Computed values

Formula & Space group & System & Functional & Remark & Result \\
\hline
gaseous CoI(CO)3 & - & name: tricarbonyliodocobalt & ωB97M-V without VV10//ωB97X-D3(BJ) & not checked against measurements; a ground state's spin is unsure & α$_{iso}$ (static, electronic) 16.5 Å3 \\
B2 ruthenium aluminide & #221 & Ru-site Cr & RPBE & not checked against measurements & defect relaxation volume 1.6 Å3; site-projected magnetic moment at the solute, μ$_{solute}$ 2.7 Bohr magnetons; change in total magnetic moment due to the defect 2.1 Bohr magnetons; slope of the defect formation energy versus biaxial strain in the (001) plane (tensile positive) -20 meV/%; strain coefficient of the formation energy for uniaxial stress along [100], tension positive -7 meV/% \\
the gas-phase dissociative ionization e⁻ + Si(CF3)2 → Si(CF3) + CF3⁺ + 2 e⁻ & - & - & B2GP-PLYP-D3(BJ)//ωB97X-D3(BJ) & not checked against measurements & 0 K thermochemical threshold energy 11.93 eV \\
monoclinic hafnium oxide & #14 & Hf-site Ti, most stable configuration of each charge state & DFT-r2SCAN & not checked against measurements & acceptor level (−/0) above E$_v$ 3.31 eV; ∂(ε(0/-1) − E$_{VBM}$)/∂P 25 meV/GPa; shift per unit pressure of the (0/-1) trap depth measured from the conduction band edge, E$_C$ − E$_T$ -20 meV/GPa \\
loss of one H atom from adsorbed SiH$_2$CH$_3$ to the surface, forming SiHCH$_3$* and H*, on Si-terminated Mo$_3$Si(110) & - & - & r2SCAN+rVV10//rev-vdW-DF2 & not checked against measurements & ΔE$_{rxn}$ (species adsorbed separately) 0.15 eV \\
bare Ru(0001) & - & reaction Hf(NO3)4 → HfN4O12* (with its ring open) at a full inhibitor layer of butanethiol (bound by BuSH → C4H9S* + ½ H2; 5.7 per nm²), less one molecule per cell,, 1.57 nm² cell, gas at 10 Pa & transition-state theory on rev-vdW-DF2//r2SCAN+rVV10 & not checked against measurements; from a constrained structure, not a true saddle; the adsorbed precursor is ionized, so this holds only at about one per cell; the inhibitors move aside, over an unknown barrier; the top may be a constrained point on the way into the layer; with estimated vibrations & log10 of the net rate per site in s⁻¹ at 150 °C, ignoring competing reactions 4.1; log10 of the net rate per site in s⁻¹ at 250 °C, ignoring competing reactions 1.8; log10 of the net rate per site in s⁻¹ at 350 °C, ignoring competing reactions -0.9 \\
diamond cubic silicon & - & substitutional Tl & DFT-r2SCAN & - & Tl–Si nearest-neighbour bond length for charge 0 2.48 Å; Tl dopant offset from the lattice site at q = 0 0.09 Å; Tl–Si nearest-neighbour bond length for charge -1 2.48 Å; Tl dopant offset from the lattice site at q = -1 0.04 Å \\
H-transfer step from adsorbed BH$_3$ to the Mo(111) surface, BH$_3$* → BH$_2$* + H* & - & - & optB88-vdW//rev-vdW-DF2 & not checked against measurements & ΔE$_{rxn}$ (species adsorbed separately) -0.23 eV \\